crystal; symmetry; case; theory; result
Ag3Zn4Al2; C2/m; -; LDA; density of states within about 0.4 eV of the Fermi level 0.315 states/eV per atom
Na4AgI5; R-3m; neutral V_Na defect (site 2 of 2), 30-atom supercell, elemental reference states; r2SCAN; defect formation energy 3.54 eV